DFT results

Compound  Symmetry  Theory  Result
zinc antimonite (ZnSb2O4)  P4_2/mbc  HSE06  theoretical bandgap 3.55 eV
PbAl2Ge2O8  P2_1/c  HSE06  theoretical lowest direct bandgap 5.69 eV